PET-OMat-S (machine-learned potential) predicts that hexagonal Zr4AsN2S (No. 187) has a volume of 15.5 Å³/atom. LDA gives a neutral Ga-on-In antisite defect (site 1 of 3) in monoclinic In3Ga4AlP8 (No. 6) (32-atom supercell, referenced to the pure elements) (remark: doubtful: it includes the strain energy of another functional's geometry) a formation energy of -0.25 eV. PET-OMat-S (machine-learned potential) gives an Ag-on-Pt substitution in hexagonal LaPtAs (No. 194) (1/8 substitution) a substitution energy of 1.36 eV. WC predicts that the (0001) surface of rhombohedral MgAg4Al2 (No. 166) (20.8 Å thin film) has a work function of 3.98 eV. r2SCAN predicts that a neutral missing Ta atom in tetragonal ScZrTaO6 (No. 102) (simulation box of 36 atoms) has a calculated widest gap near the Fermi level of 2.429 eV and a calculated gap between filled and empty levels of 0.777 eV. PBEsol predicts that the (11-20) surface of trigonal HfNbCSn (No. 164) (8.2 Å thin film) has a work function of 3.83 eV. PBEsol gives a (11-20) film of CdInPSe (about 8 Å thick (on the ordered crystal's own axes), with Sb for the outermost P) an ionization potential of 5.08 eV. r2SCAN predicts that a neutral missing Se atom in trigonal Sn3As2Se6 (No. 147) (simulation box of 33 atoms) has a calculated widest gap near the Fermi level of 0.936 eV and a calculated gap between filled and empty levels of 0.936 eV.